{"compound": "CH₃F adspecies on the Al termination of Al₃Ti(110)", "method": "rev-vdW-DF2", "d_min(F–Al), adsorbate F to surface Al [angstrom]": 2.33, "r_max(C–H), adsorbate-internal bonds [angstrom]": 1.10, "r(C–F) within the adsorbate [angstrom]": 1.43}
{"compound": "SiMe3F adsorbed on amorphous Al2O3 with 7.2 OH per nm²", "system": "coverage 0.90 × 10¹⁴ cm⁻², molecular state", "method": "r²SCAN+rVV10", "remark": "one small patch, and a learned potential made the glass; the surface is metastable, as it has a lower form", "d_min(F_ads-Al_surf) [angstrom]": 1.98, "largest change in Si-F bond length on adsorption [angstrom]": 0.057, "largest change in Si-C bond length on adsorption [angstrom]": -0.016}